First-principles data

When the reaction C2H3O2* + H2 → AcOH + H* at a full inhibitor layer of acetic acid (bound by AcOH + NH2* → C2H3O2* + NH3; 4.3 per nm²) on a-Si3N4 surface bearing 4.3 NH2 groups and 4.3 NH groups per nm² (A = 1.16 nm², P = 10 Pa) is calculated with transition-state theory on r²SCAN+rVV10 (remark: this method missed its lab check on layers' densities and losses; its edge-sharing tetrahedra may be unusually reactive; one patch of a glass that a learned potential made; the slab has a lower form), the common logarithm of k_des in s⁻¹ for the volatile product at 250 °C is 10.5 and the log10 of the reaction probability per surface collision at 250 °C is -22.4.
When the reaction O-H* + SiH3(NSi2H6) → O-SiH3* + disilazane on amorphous SiO2 with 4.1 OH/nm² (A = 1.45 nm², P = 10 Pa) is calculated with transition-state theory on optB88-vdW//r²SCAN+rVV10 (remark: not checked against measurements; one patch of a glass that a learned potential made; the slab has a lower form), the common logarithm of k_des in s⁻¹ for the volatile product at 250 °C is 12.5.